* vacancy-compensated Bi-doped Pca2₁ Hf₀.₅Zr₀.₅O₂, Bi on 12.5% of cation sites and vacancies on 3.12% of O sites, fully relaxed, single Hf₁₄Zr₁₄Bi₄O₆₂ SQS: DFT-HSE06 (remark: not checked against measurements) unit-cell edge length a 5.346 Å, lattice constant b 5.101 Å, c-axis lattice parameter 5.130 Å
* SiC (polytype 3C, space group F-43m, dopant Al, C-site dopant occupancy 3.7%, concentration 1.8×10²¹ cm⁻³), periodic dopants in the neutral charge state, lattice vectors of the r2SCAN-relaxed undoped host, spin-orbit effects omitted: LAK on r2SCAN geometries (remark: not checked against measurements; the valence band edge is ill-defined) computed mean energy of the lowest minority-spin impurity band in the gap (above the valence band edge) 0.93 eV, computed bottom of the lowest minority-spin impurity band in the gap (above the valence band edge) 0.50 eV, computed top of the lowest minority-spin impurity band in the gap (above the valence band edge) 1.94 eV, filling fraction of the lowest-lying minority-spin impurity band within the gap 95 %, share on Al of the lowest minority-spin impurity band in the gap 22 %, site-projected weight on the neighbors of Al (lowest in-gap impurity band, minority spin) 36 %
* non-crystalline Al₂O₃ carrying 7.2 fluorine atoms per nm² of surface, surface Al atom (bonded to F and 3 O; 1.6 Å below the adsorbate-free surface's top heavy atom) beside intact adsorbed HBr, surface concentration Γ = 0.90 nm⁻²: r2SCAN ΔSCF on r2SCAN+rVV10 geometries (remark: its lab check passed, but had no case like this; one small patch, and a learned potential made the glass; the surface is metastable, as it has a lower form; its calibration, in a metal, may not carry over; a bond of the surface opens) Al 2p3/2 XPS binding energy referred to the vacuum level of the surface before adsorption and calibrated to a single measured peak 81.02 eV
* the gas-phase dissociation TeH(CF3) → TeH + CF3: B2GP-PLYP-D3(BJ)//ωB97X-D3(BJ) (remark: not checked against measurements) 0 K bond dissociation energy 2.08 eV
* free-standing (001) slab of polar orthorhombic (Pca21) Hf₀.₅Zr₀.₅O₂ with 6 cation layers, polar axis along c, alternating Hf and Zr planes, 1 H₂O adsorbed on each surface and 1 H⁺ transferred from the positive to the negative surface per 26 Å² cell: HSE06 on r2SCAN+rVV10 geometries (remark: not checked against measurements; sensitive to the arrangement of H) vacuum level difference between the polar faces (positive minus negative) 1.13 eV
* silicon–carbon bond scission by the HF₂⁻ ion in water for SiC or SiCO modeled as the cluster Si(OH)₃-CH₂SiH₃, 2 extra explicit H2O, [etchant] = 1 M, associative pathway: ωB97M-V/C-PCM//B3LYP-D4 (remark: this method missed its lab check) relative Gibbs energy of the pre-reactive complex (25 °C, separated reactants as zero) 4.9 kJ/mol, G(TS1) − G(separated reactants) for Si–F formation at 25 °C 54.9 kJ/mol, Gibbs energy of the addition intermediate at 25 °C measured from the isolated reactants 34.6 kJ/mol, Gibbs free energy of TS2 (Si–C bond cleavage with H transfer) relative to the separated reactants at 25 °C 141.5 kJ/mol, Gibbs free energy change from the separated reactants to the product complex at 25 °C -81.4 kJ/mol
* the reaction AlI4* → AlI3* + I* on Al-terminated θ-CuAl2(001): optB88-vdW//rev-vdW-DF2 (remark: the same calculation in rev-vdW-DF2 missed its lab check; an adsorbate has partly split) E_a from the adsorbed reactant 0.10 eV
* wurtzite aluminum nitride, substitutional C on the Al site (C_Al), spin-1/2 center with charge -2, near-Cs symmetry: DD-PBE0 on HSE06 geometries (remark: this charge is never the stable one) spin population summed over all Al atoms 0.09 electrons, spin population summed over all C atoms 0.69 electrons, spin population summed over all N atoms 0.21 electrons
* GeH + I⁻ channel of DEA to gaseous GeHI: CCSD(T)//ωB97X-D3(BJ) (remark: not checked against measurements) thermodynamic threshold energy at 0 K -0.21 eV
* low-density a-InGaZnO₄ (ρ = 4.75 g/cm³), O atom (bonded to 1 Ga and 2 Zn; 3.27 Å from the defect) at an O vacancy holding two H (charge +2; as one H on metal and a hydroxyl; the missing O was bonded to 1 In, 1 Ga and 1 Zn; nearest metals Ga at 1.8 Å, In at 2.1 Å, Zn at 2.6 Å, Ga at 3.1 Å and Zn at 3.8 Å): HSE06 on r2SCAN geometries (remark: such values missed their lab check; a learned potential made the glass) NQCC C_Q for ¹⁷O 5.07 MHz
* reaction cyclo[C(CH3)CH2CH2CHCH]* → MeCpH* + H* on Pt(111), MeCpH: 1-methylcyclopentadiene: rev-vdW-DF2 stretched C-H bond length in the TS geometry (bond breaking) 1.39 Å, modulus of the imaginary harmonic frequency of the transition structure on a rigid slab 784 cm^-1, net Bader charge on the adsorbate in the activated complex 0.21 e, ΔZPE‡ (forward) -0.17 eV
* vacancy-compensated Ba-doped Pca2₁ ZrO₂, Ba on 3.12% of cation sites and vacancies on 1.56% of O sites, fully relaxed, single Zr₃₁BaO₆₃ SQS: DFT-HSE06 (remark: not checked against measurements) tr(ε_∞)/3 4.65
* Cu–Hg pair (neutral atoms, isolated), unrestricted formalism, lowest electronic state obtained: scalar-relativistic r2SCAN net number of unpaired electrons at 0.35 Å 3, net number of unpaired electrons at 0.4 Å 3, net number of unpaired electrons at 0.45 Å 1, net number of unpaired electrons at 0.5 Å 1, net number of unpaired electrons at 0.6 Å 1, net number of unpaired electrons at 0.7 Å 1
* an intermediate of the gas-phase ligand exchange Nb(CH3O)5 + BH3 → NbH(CH3O)4 + BH2OCH3, singlet, with both the old and the new bonds: PW6B95-D3(BJ)//ωB97X-D3(BJ) (remark: not checked against measurements) enthalpy relative to the separated reactants at 298 K -145.2 kJ/mol
* Si–La pair (neutral atoms, isolated), lowest-lying state found, measured from the free-atom dissociation limit: scalar-relativistic Hartree-Fock (remark: not checked against measurements) interatomic potential at 0.6 Å 837.6 eV, interatomic potential at 0.7 Å 506.3 eV, interatomic potential at 0.8 Å 321.9 eV, interatomic potential at 0.9 Å 217.6 eV, interatomic potential at 1 Å 153.5 eV, interatomic potential at 1.1 Å 108.8 eV
* sinoite (disilicon dinitride oxide), N vacancy (V_N), charge -1, atom: N with 3 Si at 1.70 to 1.93 Å, 2.8 Å from the defect: HSE06 ΔSCF on r2SCAN geometries (remark: such values missed their lab check) N 1s XPS chemical shift relative to the defect-free host -1.57 eV